CaPdPb in P-62m, r2SCAN structure
functional: LAK
Fermi velocity averaged over the Fermi surface: 6.01 ×10⁵ m/s

gaseous ZnCl(hfac)⁻, doublet, anion of: chloro(hexafluoroacetylacetonato)zinc
functional: ωB97X-D3(BJ)
energy of zero-point vibrations: 1.801 eV

bare WC(0001), ending in W, HfCl4 adsorbed, surface cell area 0.88 nm²
functional: r2SCAN+rVV10
remark: a lower, reacted state exists; the adsorbed molecule has a nearly broken bond
shortest adsorbate–surface Cl–W distance (Cl of the adsorbate, W of the surface): 2.56 angstrom
maximum relative elongation of the molecule's Hf–Cl bonds on adsorption: 22 %
q_Bader of the adsorbed molecule: -0.70 e

amorphous 1:3:2 indium-gallium-zinc oxide, Ga atom (neighbours O at 1.83, 1.84 and 1.84 Å; H at 1.57 Å; nearest metal Ga at 3.07 Å; 1.57 Å from the defect) at an O vacancy holding two H (charge +2; as one H on metal and a hydroxyl; the missing O was bonded to 2 Ga and 1 Zn; nearest metals Ga at 1.7 Å, Zn at 1.9 Å, Ga at 2.5 Å, Ga at 3.1 Å and In at 3.5 Å)
functional: r2SCAN ΔSCF
remark: not checked against measurements; a learned potential made the glass; without the cell's charged background, about 0.2 eV higher per unit of positive charge
Ga 2p binding energy relative to the average for gallium in the defect-free film: -0.19 eV